MACE-MPA-0 (machine-learned potential) predicts that MgHg₂S₃ (Cc, no. 9) (+3.6% axial strain along [010] at fixed cross-section) (remark: without LO-TO splitting) has a highest phonon wavenumber at q = 0 (without LO–TO splitting) of 290 cm^-1.